Pb6SeSTe4 (#12) by GFN1-xTB (tight binding) → G_VRH 48.96 GPa, Young's modulus E in the Hill approximation 126.1 GPa, maximum zone-centre vibrational frequency of the computational cell 237.9 cm^-1, polycrystalline Poisson's ratio ν (Hill average) 0.288, polycrystalline longitudinal sound velocity 4.227 km/s, polycrystalline transverse sound velocity 2.307 km/s
KIn3Br4 (#65) by MACE-MPA-0 (machine-learned potential) → G_VRH 6.66 GPa, Young's modulus E in the Hill approximation 17.83 GPa, polycrystalline Poisson's ratio ν (Hill average) 0.339, polycrystalline longitudinal sound velocity 2.677 km/s, polycrystalline transverse sound velocity 1.321 km/s, Debye temperature from elastic wave velocities 131.0 K
La5TiIn2N2 (#139) by DFT (PBEsol) → G_VRH 45.16 GPa, Young's modulus E in the Hill approximation 113.7 GPa, C11 118.6 GPa, C12 56.94 GPa, C13 52.89 GPa, C33 146.7 GPa
Mg2Zr2Zn (#139) by MACE-MPA-0 (machine-learned potential) → G_VRH 29.90 GPa, Young's modulus E in the Hill approximation 76.98 GPa, C11 93.48 GPa, C12 36.25 GPa, C13 52.75 GPa, C33 72.20 GPa